Simulation summary

## Ti2Ni3CuAl2 in P3m1, Co substituting for Ni (next to 3 Al, 1 Cu, 3 Ni and 4 Ti), 1 in 12
DFT (PBEsol) results
electronic DOS in a window of about ±0.4 eV centered on the Fermi energy: 0.616 states/eV per atom

## Al2NiCoIr2Hf2 in P-4m2
DFT (PBEsol) results
electronic DOS in a window of about ±0.4 eV centered on the Fermi energy: 0.534 states/eV per atom
spin polarization P close to the Fermi level: 8.97 %
maximum local spin moment: 1.014 μB

## MnMoV2 in Fm-3m, Zn substituting for Mn (Zn_Mn), 1-in-8 replacement
DFT (PBEsol) results
electronic DOS in a window of about ±0.4 eV centered on the Fermi energy: 0.703 states/eV per atom

## CaSc2Pt3 in P4/mmm, Cd substituting for Ca, 1 in 4
r²SCAN+SOC results
electronic DOS in a window of about ±0.4 eV centered on the Fermi energy: 0.458 states/eV per atom

## Al8Pd4Sr in C2/m, Au substituting for Pd (Au_Pd), 1-in-8 replacement
r2SCAN meta-GGA results
electronic DOS in a window of about ±0.4 eV centered on the Fermi energy: 0.251 states/eV per atom

## MoLuRa2O6 in I4/mmm, P substituting for O (P_O), 1-in-18 replacement
r²SCAN-L results
electronic DOS in a window of about ±0.4 eV centered on the Fermi energy: 0.354 states/eV per atom

## Al6CuNi3Ru2 in P4mm, neutral Ni on the Cu site (Ni_Cu), cell size N_atoms = 48
HSE06 hybrid DFT results
electronic DOS in a window of about ±0.4 eV centered on the Fermi energy: 0.285 states/eV per atom

## Ni3Ti-type Pt3Ti
DFT (PBEsol) results
electronic DOS in a window of about ±0.4 eV centered on the Fermi energy: 0.553 states/eV per atom

## Ba2LuWO6 in Fm-3m, Y substituting for Lu, 1 in 4
MS-B86bl results
electronic DOS in a window of about ±0.4 eV centered on the Fermi energy: 0.307 states/eV per atom

## alpha-molybdenum diboride, Sc substituting for Mo (Sc_Mo), 1-in-8 replacement
r2SCAN meta-GGA results
electronic DOS in a window of about ±0.4 eV centered on the Fermi energy: 0.412 states/eV per atom

## AgNi4Sn in F-43m
DFT (PBEsol) results
electronic DOS in a window of about ±0.4 eV centered on the Fermi energy: 1.092 states/eV per atom

## Rb2NaHgF6 in I4/m
HSE06 hybrid DFT results
remark: doubtful: the average over energy may be far from the value at the Fermi level itself, and can even change the other way
electronic DOS in a window of about ±0.4 eV centered on the Fermi energy: 0.279 states/eV per atom